Calculated properties

Formula & Case & Functional & Remark & Zr 3d5/2 binding energy (referenced to the vacuum level of the adsorbate-free surface, calibrated to one measured line) [eV] \\
\hline
hydroxyl-covered monoclinic ZrO2(001) with a bridging OH density of 7.5 × 10¹⁴ cm⁻² & surface Zr atom (bonded to 6 O, and to O of the adsorbate; 1.1 Å below the adsorbate-free surface's top heavy atom) beside the adsorbed product of the step O-Hf(C5H5)(NMe2)2* + H2O → O-Hf(C5H5)(NMe2)(OH)* + HNMe2 (earlier: HfCp(NMe2)3 binds at O-H and loses NMe2 as HNMe2), θ = 0.93 nm⁻² & r²SCAN ΔSCF on r²SCAN+rVV10 geometries & its lab check passed, but had no case like this; its calibration, in a metal, may not carry over; the product may have lower forms; less sure, as electrons probably drifted into a level that the hole pulls down; less sure for a transition metal in a compound & 186.41 \\
α-cristobalite SiO2(101) surface with 4.9 single silanol groups per nm² & Zr atom (in C6H17N3Zr; bonded to 3 N, and to 2 O of the surface) of the adsorbed product of the step O-Zr(NMe2)3* + H → O-Zr(NMe2)2(NMeCH2)* + H2 (earlier: Zr(NMe2)4 binds at O-H and loses NMe2 as HNMe2), θ = 0.61 nm⁻² & PBEsol ΔSCF on r²SCAN+rVV10 geometries & its lab check passed, but had no case like this; its calibration, in a metal, may not carry over; the product may have lower forms; less sure for a transition metal in a compound & 185.47 \\
hydroxyl-terminated α-Al2O3(0001) at a bridging OH coverage of 15.3 nm⁻² & Zr atom (in a molecule with no bond to the surface; bonded to 3 N and 5 C) of intact adsorbed ZrCp(NMe2)3, θ = 0.73 nm⁻² & r²SCAN ΔSCF on r²SCAN+rVV10 geometries & its lab check passed, but had no case like this; its calibration, in a metal, may not carry over; less sure for a transition metal in a compound & 184.60 \\